{"compound": "PtGe4", "space_group": "No. 68", "method": "r2SCAN meta-GGA", "average vacancy-set energy [eV]": 1.14}
{"compound": "cubic Laves phase Fe2Hf", "method": "r2SCAN meta-GGA", "average vacancy-set energy [eV]": 3.18}
{"compound": "CoScSi", "space_group": "No. 189", "method": "DFT (PBEsol)", "average vacancy-set energy [eV]": 2.22}
{"compound": "AlUGe2", "space_group": "No. 123", "method": "r2SCAN meta-GGA", "average vacancy-set energy [eV]": 1.22}
{"compound": "Mn5Ge3", "space_group": "P63/mcm", "method": "r2SCAN meta-GGA", "average vacancy-set energy [eV]": 1.05}
{"compound": "PdIr2", "space_group": "No. 164", "method": "r2SCAN meta-GGA", "average vacancy-set energy [eV]": 1.42}
{"compound": "Bi4Ni2Mg", "space_group": "No. 63", "method": "r²SCAN+rVV10", "average vacancy-set energy [eV]": 1.02}
{"compound": "USc2Ni9", "space_group": "R-3m", "method": "r2SCAN meta-GGA", "average vacancy-set energy [eV]": 1.39}
{"compound": "SnZr2Y", "space_group": "No. 63", "method": "r2SCAN meta-GGA", "average vacancy-set energy [eV]": 2.60}
{"compound": "Al5Fe", "space_group": "No. 140", "method": "r2SCAN meta-GGA", "average vacancy-set energy [eV]": 1.24}
{"compound": "CoLaSb2", "space_group": "No. 129", "method": "r2SCAN meta-GGA", "average vacancy-set energy [eV]": 0.91}
{"compound": "AlFe4Tc", "space_group": "No. 2", "method": "r2SCAN meta-GGA", "average vacancy-set energy [eV]": 1.74}